Task: estimate the r²SCAN+rVV10 result for a Xe atom (bonded to 2 F) of gaseous xenon difluoride (XeF2) (isolated molecule).
Answer: bond length d(Xe-F) 1.99 Å